Calculated properties

We ran HSE06 on r2SCAN geometries on a Ga atom (neighbours O at 1.79, 1.83, 1.88 and 1.89 Å; nearest metal Ga at 3.08 Å; 4.19 Å from the defect) at interstitial H (charge 0; as H on metal; nearest metals Zn at 1.7 Å, Zn at 2.7 Å, Zn at 2.8 Å, Ga at 2.9 Å and Zn at 3.0 Å) in amorphous InGaZnO4 (remark: a learned potential made the glass; this method's Ga and In couplings were 30 to 70% too small in two measured radicals; the isotropic part lacks core polarization; this form is never the stable one in HSE06) and found that its isotropic ⁶⁹Ga hyperfine coupling is 15.1 MHz, its principal ⁶⁹Ga hyperfine value (smallest in size) is 11.3 MHz, its principal ⁶⁹Ga hyperfine value (middle in size) is 11.6 MHz and its principal ⁶⁹Ga hyperfine value (largest in size) is 22.3 MHz.
We ran DFT-r2SCAN on a Ga atom (neighbours O at 1.82, 1.86, 1.92, 1.99 and 2.21 Å; nearest metal Ga at 3.09 Å; 4.5 Å from the defect) at an O vacancy (charge +1; the missing O was bonded to 3 Ga; nearest metals Ga at 1.8 Å, Ga at 1.8 Å, Ga at 2.8 Å, Ga at 3.1 Å and Ga at 3.6 Å) in amorphous Ga2O3 (remark: not checked against measurements; a learned potential made the glass; this method's Ga and In couplings were 30 to 70% too small in two measured radicals; the isotropic part lacks core polarization; this form is never the stable one in HSE06) and found that its isotropic ⁶⁹Ga hyperfine coupling is 81.2 MHz, its principal ⁶⁹Ga hyperfine value (smallest in size) is 78.5 MHz, its principal ⁶⁹Ga hyperfine value (middle in size) is 78.8 MHz and its principal ⁶⁹Ga hyperfine value (largest in size) is 86.2 MHz.